Simulation summary

| Crystal | Space group | Theory | ε′(633 nm) | Imaginary permittivity ε″ at 633 nm |
|---|---|---|---|---|
| Ni₂ZnP | No. 62 | r²SCAN | 2.2 | 18 |